| Formula | Symmetry | Functional | Result |
|---|---|---|---|
| tetragonal GaNbHf2 | P4/mmm, no. 123 | DFT-r2SCAN | average atomic basin volume of hafnium from Bader analysis 17.0 Å3; average atomic basin volume of niobium from Bader analysis 21.1 Å3; average atomic basin volume of gallium from Bader analysis 21.4 Å3 |
| Ca4Pd7Au6 | Im-3m | DFT-r2SCAN | average atomic basin volume of calcium from Bader analysis 12.7 Å3; average atomic basin volume of palladium from Bader analysis 19.1 Å3; average atomic basin volume of gold from Bader analysis 23.2 Å3 |
| tetragonal AgPd3Sr2Sb4 | P-4m2, no. 115 | DFT-r2SCAN | average atomic basin volume of strontium from Bader analysis 19.9 Å3; average atomic basin volume of palladium from Bader analysis 23.0 Å3; average atomic basin volume of silver from Bader analysis 21.5 Å3; average atomic basin volume of antimony from Bader analysis 27.4 Å3 |
| rhombohedral NdAl3B4O12 | R32, no. 155 | DFT-r2SCAN | average atomic basin volume of neodymium from Bader analysis 15.6 Å3; average atomic basin volume of aluminum from Bader analysis 3.2 Å3; average atomic basin volume of boron from Bader analysis 1.4 Å3; average atomic basin volume of oxygen from Bader analysis 12.8 Å3 |
| triclinic Ca3Cm2Sb3O14 | P-1, no. 2 | DFT-r2SCAN | average atomic basin volume of calcium from Bader analysis 11.7 Å3; mean atomic basin volume of curium from Bader analysis 16.6 Å3; average atomic basin volume of antimony from Bader analysis 9.0 Å3; average atomic basin volume of oxygen from Bader analysis 14.0 Å3 |
| (S8)3(AsI3) | R3m | r²SCAN+rVV10 | average atomic basin volume of arsenic from Bader analysis 23.2 Å3; average atomic basin volume of sulfur from Bader analysis 25.1 Å3; average atomic basin volume of iodine from Bader analysis 44.4 Å3 |
| monoclinic Zn2CuNaCl6 | C2/c, no. 15 | r²SCAN+rVV10 | average atomic basin volume of sodium from Bader analysis 9.2 Å3; average atomic basin volume of copper from Bader analysis 15.4 Å3; average atomic basin volume of zinc from Bader analysis 12.5 Å3; average atomic basin volume of chlorine from Bader analysis 30.4 Å3 |
| tetragonal Mn2HoGe2 | I4/mmm, no. 139 | DFT-r2SCAN | average atomic basin volume of holmium from Bader analysis 17.0 Å3; average atomic basin volume of manganese from Bader analysis 13.9 Å3; average atomic basin volume of germanium from Bader analysis 22.2 Å3 |
| triclinic Mn4Si4O13 | P1, no. 1 | r²SCAN+U | average atomic basin volume of manganese from Bader analysis 10.2 Å3; average atomic basin volume of silicon from Bader analysis 2.8 Å3; average atomic basin volume of oxygen from Bader analysis 15.7 Å3 |
| LaIn2Ga2 | I4/mmm | DFT-r2SCAN | average atomic basin volume of lanthanum from Bader analysis 25.5 Å3; average atomic basin volume of indium from Bader analysis 24.2 Å3; average atomic basin volume of gallium from Bader analysis 22.4 Å3 |
| Ti2Sb | Pnma | DFT-r2SCAN | average atomic basin volume of titanium from Bader analysis 13.4 Å3; average atomic basin volume of antimony from Bader analysis 29.6 Å3 |
| AuSe6Br2 | P-1 | r²SCAN+rVV10 | average atomic basin volume of gold from Bader analysis 22.2 Å3; average atomic basin volume of selenium from Bader analysis 26.2 Å3; average atomic basin volume of bromine from Bader analysis 32.2 Å3 |
| triclinic SnAu8Sb6 | P-1, no. 2 | DFT-r2SCAN | average atomic basin volume of gold from Bader analysis 24.0 Å3; average atomic basin volume of tin from Bader analysis 19.7 Å3; average atomic basin volume of antimony from Bader analysis 25.6 Å3 |
| C13H21NO4S | C2 | r²SCAN+rVV10 | average atomic basin volume of carbon from Bader analysis 7.6 Å3; average atomic basin volume of hydrogen from Bader analysis 6.2 Å3; average atomic basin volume of oxygen from Bader analysis 15.7 Å3; average atomic basin volume of nitrogen from Bader analysis 9.8 Å3; average atomic basin volume of sulfur from Bader analysis 5.8 Å3 |
| KCe(SO4)2·H2O | P21/c | r²SCAN+U | average atomic basin volume of potassium from Bader analysis 20.4 Å3; average atomic basin volume of cerium from Bader analysis 17.0 Å3; average atomic basin volume of hydrogen from Bader analysis 2.0 Å3; average atomic basin volume of sulfur from Bader analysis 3.5 Å3; average atomic basin volume of oxygen from Bader analysis 16.0 Å3 |
| monoclinic NH4LaS2O8 | P21/m, no. 11 | DFT-r2SCAN | average atomic basin volume of nitrogen from Bader analysis 14.6 Å3; average atomic basin volume of hydrogen from Bader analysis 2.8 Å3; average atomic basin volume of lanthanum from Bader analysis 17.9 Å3; average atomic basin volume of sulfur from Bader analysis 3.4 Å3; average atomic basin volume of oxygen from Bader analysis 15.8 Å3 |
| cubic CuFe4Mo | F-43m, no. 216 | DFT-r2SCAN | average atomic basin volume of molybdenum from Bader analysis 15.3 Å3; average atomic basin volume of iron from Bader analysis 11.4 Å3; average atomic basin volume of copper from Bader analysis 12.5 Å3 |
| trigonal AcCaKCl6 | P-31c, no. 163 | r²SCAN+rVV10 | average atomic basin volume of potassium from Bader analysis 21.9 Å3; average atomic basin volume of calcium from Bader analysis 13.1 Å3; average atomic basin volume of actinium from Bader analysis 24.9 Å3; average atomic basin volume of chlorine from Bader analysis 37.8 Å3 |
| orthorhombic PdBaSi2 | Cmcm, no. 63 | DFT-r2SCAN | average atomic basin volume of barium from Bader analysis 24.8 Å3; average atomic basin volume of palladium from Bader analysis 21.8 Å3; average atomic basin volume of silicon from Bader analysis 20.9 Å3 |
| rhombohedral V2Mn3Ca2Ba7O20 | R-3m, no. 166 | r²SCAN+U | average atomic basin volume of barium from Bader analysis 23.4 Å3; average atomic basin volume of calcium from Bader analysis 11.1 Å3; average atomic basin volume of manganese from Bader analysis 6.6 Å3; average atomic basin volume of vanadium from Bader analysis 7.4 Å3; average atomic basin volume of oxygen from Bader analysis 14.3 Å3 |
| monoclinic Rb3Fr2H5 | C2/m, no. 12 | r²SCAN+rVV10 | average atomic basin volume of francium from Bader analysis 47.9 Å3; average atomic basin volume of rubidium from Bader analysis 31.5 Å3; average atomic basin volume of hydrogen from Bader analysis 20.2 Å3 |
| LaIBrF | R3m | r²SCAN+rVV10 | average atomic basin volume of lanthanum from Bader analysis 19.7 Å3; average atomic basin volume of iodine from Bader analysis 45.7 Å3; average atomic basin volume of bromine from Bader analysis 37.7 Å3; average atomic basin volume of fluorine from Bader analysis 12.3 Å3 |
| tetragonal ZrO2 | P4/n, no. 85 | DFT-r2SCAN | average atomic basin volume of zirconium from Bader analysis 9.8 Å3; average atomic basin volume of oxygen from Bader analysis 11.5 Å3 |
| orthorhombic Am2UN4 | Pbam, no. 55 | DFT-r2SCAN | average atomic basin volume of uranium from Bader analysis 15.2 Å3; average atomic basin volume of americium from Bader analysis 18.0 Å3; average atomic basin volume of nitrogen from Bader analysis 13.2 Å3 |
| rhombohedral ScY6La12 | R-3, no. 148 | DFT-r2SCAN | average atomic basin volume of lanthanum from Bader analysis 37.3 Å3; average atomic basin volume of yttrium from Bader analysis 32.7 Å3; average atomic basin volume of scandium from Bader analysis 32.3 Å3 |
| TiNi9Si2 | P4/mmm | DFT-r2SCAN | average atomic basin volume of titanium from Bader analysis 8.7 Å3; average atomic basin volume of nickel from Bader analysis 10.9 Å3; average atomic basin volume of silicon from Bader analysis 10.9 Å3 |
| hexagonal Sn3PdNi2Sc3 | P-62m, no. 189 | DFT-r2SCAN | average atomic basin volume of scandium from Bader analysis 11.5 Å3; average atomic basin volume of nickel from Bader analysis 19.9 Å3; average atomic basin volume of palladium from Bader analysis 20.2 Å3; average atomic basin volume of tin from Bader analysis 23.5 Å3 |
| Pt3Te8 | R-3 | r²SCAN+rVV10 | average atomic basin volume of platinum from Bader analysis 21.0 Å3; average atomic basin volume of tellurium from Bader analysis 26.6 Å3 |
| Na3Nd2ErTe6 | C2/m | r²SCAN+rVV10 | average atomic basin volume of sodium from Bader analysis 10.1 Å3; average atomic basin volume of neodymium from Bader analysis 21.2 Å3; average atomic basin volume of erbium from Bader analysis 17.1 Å3; average atomic basin volume of tellurium from Bader analysis 49.1 Å3 |
| Ti4Ta4W3 | C2/m | DFT-r2SCAN | average atomic basin volume of titanium from Bader analysis 11.5 Å3; average atomic basin volume of tantalum from Bader analysis 18.9 Å3; average atomic basin volume of tungsten from Bader analysis 21.7 Å3 |
| cubic IrFe4Hf | F-43m, no. 216 | DFT-r2SCAN | average atomic basin volume of hafnium from Bader analysis 12.6 Å3; average atomic basin volume of iron from Bader analysis 11.8 Å3; average atomic basin volume of iridium from Bader analysis 20.9 Å3 |
| LiHoSe2 | R-3m | DFT-r2SCAN | average atomic basin volume of lithium from Bader analysis 4.1 Å3; average atomic basin volume of holmium from Bader analysis 15.7 Å3; average atomic basin volume of selenium from Bader analysis 35.8 Å3 |